Computed values

[PBE+D3(BJ)] HfTaSn2S8 (P2/m, no. 10), ultrathin sheet, 2 layers thick: mean distance to the nearest neighbour = 2.508 Å, height between the outermost atoms = 8.936 Å, mean spacing of the layers = 5.781 Å
[GGA-PBEsol] In2PSb(11-20) (P3m1, no. 156), 6.6 Å thick film: mean distance to the nearest neighbour = 2.599 Å, distance between the film's outermost nuclei = 5.171 Å, shortest distance between two atoms = 2.503 Å
[GGA-PBEsol] In2Ga3AlN6 (Cm): lattice constant a = 17.16 Å, lattice constant b = 3.276 Å, lattice constant c = 5.673 Å
[rev-vdW-DF2] boron nitride (P-6m2, no. 187), ultrathin sheet, 3 layers thick: cleavage energy = 0.38 J/m²
[HSEsol] SnSi2CGe2 (P3m1), As substituting for Ge (3-fold site), under -2% of biaxial strain in the (0001) plane (on the ordered crystal's own axes), 1 in 8: calculated gap between filled and empty levels = 0.000 eV
[r²SCAN] CuSnO2 (P4mm), sheet, 1 layer: density of states within about 0.2 eV of the Fermi level = 0.224 states/eV per atom
[GGA-PBEsol] HfTiGe2Si2(100) (C2, no. 5), 6.6 Å thick film: density of states within about 0.2 eV of the Fermi level = 0.592 states/eV per atom
[GGA-PBEsol] Ta2NbC3(001) (Immm, no. 71), 14.3 Å thick film: work function = 4.32 eV
[GGA-PBEsol] AlIn3Se4, Sn replacing In (site 2 of 3) in a sheet, substituted fraction x = 1/9: ionization potential = 4.63 eV
[PBE+D3(BJ)] W2Mo2S3Se5 (P3m1, no. 156): lattice constant a = 3.228 Å, lattice constant c = 25.04 Å
[GGA-PBEsol] magnesium silicon arsenide, film, in (11-20) orientation,, thickness: approx. 10 Å, indexing: ordered cell, substitution: Bi for outermost As: mean distance to the nearest neighbour = 2.411 Å, height between the outermost atoms = 9.935 Å, distance from a replaced site to the nearest atom of the rest of the film = 2.539 Å
[PET-OMat-S (machine-learned potential)] ferroelectric LN(11-20) (R3c, no. 161), 5.1 Å thick film: surface energy = 0.75 J/m²
[SevenNet-0 (machine-learned potential)] NiCu5 (P2/m): volume = 11.5 Å³ per atom
[MS2] AlGa5As6 (P31m, no. 157): volume = 23.0 Å³ per atom
[GGA-PBEsol] LiGdSe2(11-20) (R-3m, no. 166), 8.1 Å thick film: mean distance to the nearest neighbour = 2.620 Å, distance between the film's outermost nuclei = 6.255 Å, shortest distance between two atoms = 2.538 Å
[r²SCAN] GaAl2Sb3 (I-4m2), Si substituting for Sb (next to 4 Al), 1 in 15: substitution energy = 1.30 eV
[PET-OMat-S (machine-learned potential)] NiCuSb2(10-10) (P-3m1, no. 164), 14.0 Å thick film: surface energy = 0.76 J/m²
[MS2] hexagonal close-packed zinc metal(10-11), 8.3 Å thick film (remark: doubtful: it includes the strain energy of another functional's geometry): surface energy = 0.94 J/m² [measured: Zn (P63/mmc): mean surface energy 0.83 J/m² (solid at melting point)]
[PET-OMAD-S (machine-learned potential)] TiRuAgAl (F-43m), (110) surface, 6.6 Å film: surface energy = 1.67 J/m²
[HSE] potassium trichlorocadmate(010) (Pnma, no. 62), 8.1 Å thick film: ionization potential = 8.11 eV
[GGA-PBE] B19 MoIr (Pmma), (110) surface, 5.9 Å film: work function = 4.51 eV
[GGA-PBE] Co3PdSi4 (R3, no. 146), Ga replacing Co, substituted fraction x = 1/12: density of states within about 0.4 eV of the Fermi level = 0.389 states/eV per atom
[SevenNet-l3i5 (machine-learned potential)] Al4Se3S (P3m1, no. 156), neutral interstitial Se, 32-atom simulation cell, with respect to the elemental phases (remark: doubtful: it includes the strain energy of another functional's geometry): formation energy = 0.38 eV
[r²SCAN] VNbO4 (P21/c, no. 14), neutral O vacancy (next to 1 Nb and 2 V), 36-atom simulation cell, with respect to the elemental phases (remark: doubtful: it includes the strain energy of another functional's geometry): formation energy = 5.35 eV